Computed values

[r²SCAN+rVV10] interstitial oxygen close to the interface of a-HfO2 on 1L WS2, 0.1 Å into the monolayer WS2 from interface 1, bonded to 1 S at charge 0, bonded to 1 H + 1 Hf at charge -2 (remark: one site in one model; a metastable level in HSE06; the same calculation in HSE06 missed its lab check): trap level E_t(0/-1) measured from E_V of the WS2 monolayer = 1.58 eV